DFT results

Crystal & Case & Functional & Remark & Isotropic HFCC for ¹³C [MHz] & Dipolar ¹³C hyperfine coupling constant T (A∥ = a_iso + 2T) [MHz] & Site spin magnetisation (Voronoi-cell integration) [electrons] & Integrated s spin density inside the atomic PAW sphere [electrons] & Integrated p spin density inside the atomic PAW sphere [electrons] \\
\hline
4H-SiC & magnesium–nitrogen complex (MgSi–NC), 4H polytype, charge +1, spin 1, on the hexagonal site of C and the quasi-cubic site of Si, about Cs symmetry, nucleus: C with 3 Si at 1.85 to 1.87 Å and 1 Mg at 2.13 Å, with the most spin, mean of 2 alike & hybrid DFT (HSE06) & - & 18.5 & 21.2 & 0.448 & 0.013 & 0.242 \\
cubic diamond (C) & magnesium–tin complex (MgC–SnC), charge +2, spin 1, about C3v symmetry, nucleus: C with 4 C at 1.53 to 1.55 Å, 2.37 Å from the atom with the most spin, mean of 3 alike & hybrid DFT (HSE06) & probably depends on the cell's size & 5.23 & 1.62 & 0.022 & 0.002 & 0.016 \\